First-principles data

PET-OMat-S (machine-learned potential) run on YNiGe in P63/mmc finished: C44 = 56.51 GPa, Poisson's ratio (Hill) = 0.301, vL (polycrystal) = 4.810 km s⁻¹, aggregate shear-wave velocity VS = 2.567 km s⁻¹, Debye temperature (elastic) = 324.0 K
PET-OMat-S (machine-learned potential) run on Ge2Ni6Si in P-62m, No. 189 finished: C44 = 91.92 GPa, Poisson's ratio (Hill) = 0.378, vL (polycrystal) = 4.858 km s⁻¹, aggregate shear-wave velocity VS = 2.156 km s⁻¹, Debye temperature (elastic) = 318.7 K
PET-OMat-S (machine-learned potential) run on MoTiGaC in P-3m1 finished: C44 = 123.8 GPa, Poisson's ratio (Hill) = 0.226, vL (polycrystal) = 6.587 km s⁻¹, aggregate shear-wave velocity VS = 3.921 km s⁻¹, Debye temperature (elastic) = 542.2 K
MACE-MPA-0 (machine-learned potential) run on hexagonal GaMn3 finished: C44 = 49.61 GPa, Poisson's ratio (Hill) = 0.209, vL (polycrystal) = 4.575 km s⁻¹, aggregate shear-wave velocity VS = 2.774 km s⁻¹, Debye temperature (elastic) = 393.6 K
MACE-MPA-0 (machine-learned potential) run on AlV3 in P4/mmm, No. 123 finished: C44 = 65.48 GPa, Poisson's ratio (Hill) = 0.338, vL (polycrystal) = 6.419 km s⁻¹, aggregate shear-wave velocity VS = 3.172 km s⁻¹, Debye temperature (elastic) = 442.3 K
AM05 run on BrF2Rb in R-3m, No. 166 finished: C44 = 0.04 GPa
SevenNet-0 (machine-learned potential) run on Al2BaO6Zr in P4/mmm, No. 123 finished: C44 = 97.94 GPa, Poisson's ratio (Hill) = 0.295, vL (polycrystal) = 7.519 km s⁻¹, aggregate shear-wave velocity VS = 4.057 km s⁻¹, Debye temperature (elastic) = 608.2 K
PBEsol run on B2 VRu in Pm-3m finished: C44 = 110.6 GPa, Poisson's ratio (Hill) = 0.356, vL (polycrystal) = 6.407 km s⁻¹, aggregate shear-wave velocity VS = 3.031 km s⁻¹, Debye temperature (elastic) = 430.6 K
PBEsol run on Al4As3In2Sb3 in P3m1, No. 156 finished: C44 = 25.30 GPa, Poisson's ratio (Hill) = 0.286, empirical-model Hv = 4.244 GPa, vL (polycrystal) = 4.491 km s⁻¹, aggregate shear-wave velocity VS = 2.459 km s⁻¹, Debye temperature (elastic) = 270.1 K
MACE-MPA-0 (machine-learned potential) run on Ag6CaSn2 in P4/mmm, No. 123 finished: C44 = 12.80 GPa, Poisson's ratio (Hill) = 0.402, vL (polycrystal) = 3.088 km s⁻¹, aggregate shear-wave velocity VS = 1.252 km s⁻¹, Debye temperature (elastic) = 150.3 K
PET-OMat-S (machine-learned potential) run on Al5Co2Hf in I4/mmm, No. 139 finished: C44 = 95.35 GPa, Poisson's ratio (Hill) = 0.202, vL (polycrystal) = 6.364 km s⁻¹, aggregate shear-wave velocity VS = 3.889 km s⁻¹, Debye temperature (elastic) = 525.3 K
LDA run on BaSrF2 in R-3m finished: C44 = 18.18 GPa, Poisson's ratio (Hill) = 0.344, vL (polycrystal) = 4.340 km s⁻¹, aggregate shear-wave velocity VS = 2.115 km s⁻¹, Debye temperature (elastic) = 240.0 K
PET-MAD-S 1.6 (machine-learned potential) run on GeInN2Ti4 in P-6m2, No. 187 finished: C44 = 114.7 GPa, Poisson's ratio (Hill) = 0.232, vL (polycrystal) = 6.583 km s⁻¹, aggregate shear-wave velocity VS = 3.888 km s⁻¹, Debye temperature (elastic) = 537.5 K
r²SCAN run on Al3La2Pd4Si in P-4m2, No. 115 finished: C44 = 35.59 GPa, Poisson's ratio (Hill) = 0.411, vL (polycrystal) = 4.405 km s⁻¹, aggregate shear-wave velocity VS = 1.710 km s⁻¹, Debye temperature (elastic) = 214.9 K
PET-OMat-S (machine-learned potential) run on MnSb2Ti in P-3m1, No. 164 finished: C44 = 81.12 GPa, Poisson's ratio (Hill) = 0.268, vL (polycrystal) = 4.486 km s⁻¹, aggregate shear-wave velocity VS = 2.524 km s⁻¹, Debye temperature (elastic) = 303.2 K
PET-OMat-S (machine-learned potential) run on Co3MoPt3Ti in P-4m2, No. 115 finished: C44 = 117.5 GPa, Poisson's ratio (Hill) = 0.301, vL (polycrystal) = 4.993 km s⁻¹, aggregate shear-wave velocity VS = 2.666 km s⁻¹, Debye temperature (elastic) = 369.8 K
PET-MAD-S 1.6 (machine-learned potential) run on Hg2Be3SSe4 in R3m finished: C44 = 17.09 GPa, Poisson's ratio (Hill) = 0.320, vL (polycrystal) = 3.928 km s⁻¹, aggregate shear-wave velocity VS = 2.019 km s⁻¹, Debye temperature (elastic) = 243.7 K
PET-OMat-S (machine-learned potential) run on CdNa2STe in P3m1, No. 156 finished: C44 = 10.81 GPa, Poisson's ratio (Hill) = 0.297, vL (polycrystal) = 3.246 km s⁻¹, aggregate shear-wave velocity VS = 1.744 km s⁻¹, Debye temperature (elastic) = 192.8 K
MACE-MPA-0 (machine-learned potential) run on BeSe2TeZn2 in P3m1, No. 156 finished: C44 = 24.14 GPa, Poisson's ratio (Hill) = 0.286, vL (polycrystal) = 4.457 km s⁻¹, aggregate shear-wave velocity VS = 2.438 km s⁻¹, Debye temperature (elastic) = 282.8 K
r²SCAN run on Au2Ni7 in P-62m, No. 189 finished: C44 = 24.99 GPa, maximum spin magnetic moment on a single atom = 0.887 μ_B
r²SCAN run on Mo15Ta in Pm-3m, No. 221 (remark: doubtful) finished: C44 = 108.7 GPa
PBEsol run on TaTiW2 in Fm-3m, No. 225 finished: C44 = 72.34 GPa, Poisson's ratio (Hill) = 0.361, vL (polycrystal) = 4.621 km s⁻¹, aggregate shear-wave velocity VS = 2.155 km s⁻¹, Debye temperature (elastic) = 286.6 K
HSE06 run on I4KLa in P4/mmm, No. 123 finished: C44 = 3.99 GPa, Poisson's ratio (Hill) = 0.311, vL (polycrystal) = 2.610 km s⁻¹, aggregate shear-wave velocity VS = 1.368 km s⁻¹, Debye temperature (elastic) = 129.3 K
PBEsol run on rocksalt barium oxide finished: C44 = 34.68 GPa, Poisson's ratio (Hill) = 0.288, vL (polycrystal) = 4.613 km s⁻¹, aggregate shear-wave velocity VS = 2.516 km s⁻¹, Debye temperature (elastic) = 303.1 K [lab value: C44 34.4 GPa (rocksalt), Poisson's ratio 0.297 (rock salt, 298 K, adiabatic, Hill average of single-crystal constants, ultrasonic pulse), longitudinal speed of sound 4.523 km/s (rock salt, 298 K, adiabatic, Hill average of single-crystal constants, ultrasonic pulse), transverse speed of sound 2.43 km/s (rock salt, polycrystal), Debye temperature 291.6 K (rock salt, 298 K, from elastic constants, Hill average of single-crystal constants)]
PET-MAD-S 1.6 (machine-learned potential) run on Y2TeS in P63/mmc finished: C44 = 60.33 GPa, Poisson's ratio (Hill) = 0.248, vL (polycrystal) = 4.775 km s⁻¹, aggregate shear-wave velocity VS = 2.764 km s⁻¹, Debye temperature (elastic) = 312.6 K
PET-OMAD-S (machine-learned potential) run on BaKMo6Se6 in P-6, No. 174 finished: C44 = 24.93 GPa, Poisson's ratio (Hill) = 0.229, vL (polycrystal) = 3.544 km s⁻¹, aggregate shear-wave velocity VS = 2.100 km s⁻¹, Debye temperature (elastic) = 247.1 K
vdW-DF-C09 run on BaBi in P63/mmc, No. 194 finished: C44 = 21.90 GPa, Poisson's ratio (Hill) = 0.340
PET-MAD-S 1.6 (machine-learned potential) run on Ba6CaAu in I4/mmm finished: C44 = 4.60 GPa, Poisson's ratio (Hill) = 0.343
PET-OMat-S (machine-learned potential) run on GeMnSm in P4/nmm, No. 129 finished: C44 = 39.20 GPa, Poisson's ratio (Hill) = 0.262, vL (polycrystal) = 4.120 km s⁻¹, aggregate shear-wave velocity VS = 2.341 km s⁻¹, Debye temperature (elastic) = 285.4 K
MACE-MPA-0 (machine-learned potential) run on AsO6PtTl in P312, No. 149 finished: C44 = 31.06 GPa, Poisson's ratio (Hill) = 0.303, vL (polycrystal) = 4.381 km s⁻¹, aggregate shear-wave velocity VS = 2.329 km s⁻¹, Debye temperature (elastic) = 334.4 K
PET-OMat-S (machine-learned potential) run on Cd2P4PbSi in I-42m, No. 121 finished: C44 = 40.22 GPa, Poisson's ratio (Hill) = 0.288, vL (polycrystal) = 4.423 km s⁻¹, aggregate shear-wave velocity VS = 2.413 km s⁻¹, Debye temperature (elastic) = 275.1 K
SevenNet-0 (machine-learned potential) run on Mg2Nb2Sc in I4/mmm, No. 139, lattice parameters set to Mg2Hf2Sc values finished: C44 = 17.15 GPa, Poisson's ratio (Hill) = 0.383, vL (polycrystal) = 3.970 km s⁻¹, aggregate shear-wave velocity VS = 1.728 km s⁻¹, Debye temperature (elastic) = 205.2 K